Calculated properties

[DFT-PBEsol] cubic Yb₄SO₃ (space group Pm-3m) (remark: doubtful: it includes the strain energy of another functional's geometry): YbO–YbS mixing energy (Fm-3m endmembers as reference) = 183.3 meV per atom